Simulation summary

compound; symmetry; functional; result
Ni2MnIrO8; Cmmm; r2SCAN+U; "Mn NQCC (absolute value) 56.3 MHz; highest pure quadrupole resonance frequency of manganese 15.2 MHz"
CdCl2-type cobalt chloride; -; r2SCAN+U+rVV10; "Cl NQCC (absolute value) 4.60 MHz; highest pure quadrupole resonance frequency of chlorine 2.30 MHz"
CaRhPd2In4; R-3m; DFT (r2SCAN); "Pd NQCC (absolute value) 7.83 MHz; highest pure quadrupole resonance frequency of palladium 2.35 MHz"
Zr2VCo2; Immm; DFT (r2SCAN); "V NQCC (absolute value) 5.12 MHz; highest pure quadrupole resonance frequency of vanadium 1.08 MHz; principal EFG component V_zz at the Co site 3.70 ×10²¹ V/m²; cobalt electric field gradient (EFG) asymmetry parameter 0.17; Co NQCC (absolute value) 37.6 MHz; highest pure quadrupole resonance frequency of cobalt 8.04 MHz"
BaRuGe3; I4mm; DFT (r2SCAN); "Ru NQCC (absolute value) 42.5 MHz; highest pure quadrupole resonance frequency of ruthenium 12.8 MHz"
LaAlNpO6; P-31c; r2SCAN+U; "Al NQCC (absolute value) 0.394 MHz; highest pure quadrupole resonance frequency of aluminum 0.118 MHz; principal EFG component V_zz at the O site -2.45 ×10²¹ V/m²; oxygen electric field gradient (EFG) asymmetry parameter 0.70; O NQCC (absolute value) 1.52 MHz; highest pure quadrupole resonance frequency of oxygen 0.421 MHz"
TmCu2Ge2; I4/mmm; DFT (r2SCAN); "Ge NQCC (absolute value) 24.3 MHz; highest pure quadrupole resonance frequency of germanium 4.05 MHz"
Sr4CoHfO8; Cmmm; r2SCAN+U; "Hf NQCC (absolute value) 870 MHz; highest pure quadrupole resonance frequency of hafnium 186 MHz"
Zr6VSb2; P-62m; DFT (r2SCAN); "Sb NQCC (absolute value) 22.8 MHz; highest pure quadrupole resonance frequency of antimony 6.74 MHz"
BaSrGa2Ge2; P63/mmc; DFT (r2SCAN); "Sr NQCC (absolute value) 19.6 MHz; highest pure quadrupole resonance frequency of strontium 3.26 MHz; principal EFG component V_zz at the Ga site 1.32 ×10²¹ V/m²; gallium electric field gradient (EFG) asymmetry parameter 0.00; Ga NQCC (absolute value) 5.44 MHz; highest pure quadrupole resonance frequency of gallium 2.72 MHz"
Li2(O2)Br2; C2/m; r2SCAN+rVV10; "Br NQCC (absolute value) 21.7 MHz; highest pure quadrupole resonance frequency of bromine 10.9 MHz; principal EFG component V_zz at the O site 14.5 ×10²¹ V/m²; oxygen electric field gradient (EFG) asymmetry parameter 0.05; O NQCC (absolute value) 8.97 MHz; highest pure quadrupole resonance frequency of oxygen 2.69 MHz"
Ti2Nb6Ru; C2/m; DFT (r2SCAN); "Ru NQCC (absolute value) 65.9 MHz; highest pure quadrupole resonance frequency of ruthenium 18.2 MHz"
Ag3MnS4; I-42m; DFT (r2SCAN); "S NQCC (absolute value) 6.03 MHz; highest pure quadrupole resonance frequency of sulfur 3.04 MHz"
Sc3RuGa3Si2; P-62m; DFT (r2SCAN); "Ru NQCC (absolute value) 36.4 MHz; highest pure quadrupole resonance frequency of ruthenium 10.9 MHz; principal EFG component V_zz at the Ga site -9.70 ×10²¹ V/m²; gallium electric field gradient (EFG) asymmetry parameter 0.39; Ga NQCC (absolute value) 40.1 MHz; highest pure quadrupole resonance frequency of gallium 20.6 MHz"
Sc4Ir7Ge6; Im-3m; DFT (r2SCAN); "Ge NQCC (absolute value) 7.35 MHz; highest pure quadrupole resonance frequency of germanium 1.23 MHz"
ZrPd3Zn2; P4/mmm; DFT (r2SCAN); "Zn NQCC (absolute value) 0.676 MHz; highest pure quadrupole resonance frequency of zinc 0.203 MHz"
MnB2S4O16; P21/c; r2SCAN+U; "B NQCC (absolute value) 0.362 MHz; highest pure quadrupole resonance frequency of boron 0.187 MHz"
LiZn2InS4; I-42m; DFT (r2SCAN); "Zn NQCC (absolute value) 2.36 MHz; highest pure quadrupole resonance frequency of zinc 0.708 MHz; principal EFG component V_zz at the In site -2.53 ×10²¹ V/m²; indium electric field gradient (EFG) asymmetry parameter 0.00; In NQCC (absolute value) 47.2 MHz; highest pure quadrupole resonance frequency of indium 7.86 MHz"
SrRuTaO6; P312; DFT (r2SCAN); "Ru NQCC (absolute value) 1.82 MHz; highest pure quadrupole resonance frequency of ruthenium 0.513 MHz; principal EFG component V_zz at the Ta site 9.20 ×10²¹ V/m²; tantalum electric field gradient (EFG) asymmetry parameter 0.01; Ta NQCC (absolute value) 705 MHz; highest pure quadrupole resonance frequency of tantalum 151 MHz"
MgHgZn2Se4; I-42m; r2SCAN+rVV10; "Zn NQCC (absolute value) 3.14 MHz; highest pure quadrupole resonance frequency of zinc 0.942 MHz; principal EFG component V_zz at the Se site -10.7 ×10²¹ V/m²; selenium electric field gradient (EFG) asymmetry parameter 0.42"
LaNiP; P63/mmc; DFT (r2SCAN); "Ni NQCC (absolute value) 32.1 MHz; highest pure quadrupole resonance frequency of nickel 16.0 MHz; principal EFG component V_zz at the P site -2.05 ×10²¹ V/m²; phosphorus electric field gradient (EFG) asymmetry parameter 0.00"
CaAu2Al4Si; P4/nmm; DFT (r2SCAN); "Al NQCC (absolute value) 4.16 MHz; highest pure quadrupole resonance frequency of aluminum 1.23 MHz; principal EFG component V_zz at the Si site -0.98 ×10²¹ V/m²; silicon electric field gradient (EFG) asymmetry parameter 0.00"
Y5Ni2Bi; I4/mcm; DFT (r2SCAN); "Bi NQCC (absolute value) 14.1 MHz; highest pure quadrupole resonance frequency of bismuth 2.34 MHz"
Cs2RbScBi2; Ibam; r2SCAN+rVV10; "Rb NQCC (absolute value) 25.7 MHz; highest pure quadrupole resonance frequency of rubidium 12.8 MHz; principal EFG component V_zz at the Sc site -1.79 ×10²¹ V/m²; scandium electric field gradient (EFG) asymmetry parameter 0.07; Sc NQCC (absolute value) 9.55 MHz; highest pure quadrupole resonance frequency of scandium 2.04 MHz"